First-principles data

At the r²SCAN and r²SCAN+rVV10 level, In(TeO3)Br (P21/c, monoclinic) shows a low-frequency dielectric constant of 13.3. At the r²SCAN level, RbCuO (I4/mmm) shows a low-frequency dielectric constant of 6.5. According to r²SCAN, K3Cu3As2 (R-3m, rhombohedral) has a low-frequency dielectric constant of 11.3. According to r²SCAN+U and HSE06, MnSn(PO4)2 (P21/m, monoclinic) has a low-frequency dielectric constant of 7.1. According to r²SCAN, AsP2O7 (P1, triclinic) has a low-frequency dielectric constant of 9.0. According to r²SCAN and r²SCAN+rVV10, SrInAlS4 (Cmcm) has a low-frequency dielectric constant of 9.3. At the r²SCAN and r²SCAN+rVV10 level, GeAsS (Pnna, orthorhombic) shows a low-frequency dielectric constant of 10.2. At the r²SCAN level, potassium tetracyanidocuprate(I) (K3Cu(CN)4) (R3c, rhombohedral) shows a low-frequency dielectric constant of 6.0. According to r²SCAN and r²SCAN+rVV10, RbB5O6(OH)4·2H2O (Aea2, orthorhombic) has a low-frequency dielectric constant of 4.2. At the r²SCAN level, YSbO4 (P21/c, monoclinic) shows a low-frequency dielectric constant of 14.7. According to r²SCAN and r²SCAN+rVV10, Sb3AsSe6 (P21/m, monoclinic) has a low-frequency dielectric constant of 51.1. According to r²SCAN, calcium pyrovanadate (Ca2V2O7) (C2/m, monoclinic) has a low-frequency dielectric constant of 8.9. According to r²SCAN and r²SCAN+rVV10, MgAl2Se4 (I-42m) has a low-frequency dielectric constant of 7.4. According to r²SCAN and r²SCAN+rVV10, cadmium(II) selenide (CdSe) (P63mc, hexagonal) has a low-frequency dielectric constant of 9.7. As measured, CdSe (wurtzite, P63mc) has a static permittivity of 9.73. According to r²SCAN+U and HSE06, MnIn2GaO6 (P1, triclinic) has a low-frequency dielectric constant of 14.6. According to r²SCAN, Na2Er2B2TeO10 (P21/c) has a low-frequency dielectric constant of 9.5.